Simulation summary

With r2SCAN+rVV10, we obtain for Rb₂SnBr₆ (I4/m) an average electron effective mass of 0.37 m0.
With DFT (r2SCAN), we obtain for PdNb₄S₈ (P6₃/mmc) a color coordinate L* of 65, a CIELAB a* (+ red, − green) of -2, a b* value of -6 and a C* value in CIELAB color space of 7.